| Formula | Space group | Theory | Remark | Result |
|---|---|---|---|---|
| trigonal Li2Ni3F12 | P312 | DFT (r2SCAN) | the magnetic order is undecided | magnetization M 0.12 μB per atom |
| orthorhombic SrNi5Ge2P | Cmcm | DFT (r2SCAN) | - | ΔEf -0.53 eV/atom |
| hexagonal LiYbAs | P-62m | r2SCAN+rVV10 | - | volume 19.8 Å³/atom |
| tetragonal TaV2B2 | P4/mbm | DFT (r2SCAN) | - | magnetization M 0.00 μB per atom |